Calculated properties

Crystal  Symmetry  System  Functional  Result
monoclinic arsenic selenide  C2/m  C interstitial  r²SCAN+rVV10  distance from the C atom to its nearest neighbour, Se (charge +2) 1.96 Å; distance from the C atom to its nearest neighbour, Se (charge -2) 1.90 Å
wurtzite cadmium selenide  P6_3mc  C interstitial  r²SCAN+rVV10  distance from the C atom to its nearest neighbour, Se (charge +3) 1.90 Å; distance from the C atom to its nearest neighbour, Se (charge +2) 1.68 Å